DFT results

We ran r2SCAN+D3(BJ)-ATM on orthorhombic Al3Ir3ZrHf2Mg3 (Imm2, #44) and found that its energy of mixing from MgZrIrAl and MgHfIrAl in the F-43m structure is -0.093 meV/atom.